DFT results

The (10-10) surface of hexagonal tantalum gallium carbide (Ta<sub>4</sub>GaC<sub>3</sub>) in P6<sub>3</sub>/mmc, hexagonal was studied in r2SCAN, where its work function equals 3.74 eV.

Within r2SCAN, LuSnO in P4/nmm is found to have a volume of 19.2 Å³/atom.

A dilute Ni impurity in orthorhombic Co<sub>6</sub>Ge<sub>2</sub>Si in Amm2, orthorhombic was studied in r2SCAN, where its heat of solution of Ni equals -0.37 eV, its heat of solution of Ni at saturation equals -0.05 eV and its change of volume by one atom of Ni equals 0.2 Å³.

Within the study of a defect in HSE06 (with r2SCAN+rVV10's lattice and size correction), the point defect Si<sub>i</sub> in monoclinic lead titanium oxide (Pb<sub>2</sub>Ti<sub>3</sub>O<sub>8</sub>) in C2/m, monoclinic is found to have a defect's deepest level by HSE06, from the nearer band edge of 0.51 eV.

rhombohedral lanthanum scandium oxide (01-15) in R-3c, rhombohedral was studied in r2SCAN, where its surface energy equals 1.36 J/m2.

Within r2SCAN+U, orthorhombic MnFeO<sub>4</sub>B (12-1) in Pnma, orthorhombic is found to have a surface energy of 1.03 J/m2.

Within r2SCANh, monoclinic hafnium titanium tin oxide (HfTi<sub>12</sub>Sn<sub>3</sub>O<sub>32</sub>) in C2, monoclinic is found to have a theoretical band gap with spin-orbit coupling of 3.82 eV, a density of 5.31 g/cm³ and an energy above competing phases of 24 meV/atom.

Within r2SCAN, tetragonal silver mercury gallium sulfide (AgHg<sub>2</sub>GaS<sub>4</sub>) in I-4, tetragonal is found to have a density of 6.19 g/cm³, an energy above competing phases of 24 meV/atom and a cohesive energy of 2.72 eV/atom.